DFT results

DFT (LDA) gives Ti2CS (P63/mmc) an enthalpy of formation of -1.44 eV/atom.